DFT results

Sr2Li2AsPO8 in Amm2 was studied in AM05, where its calculated band gap equals 3.9 eV.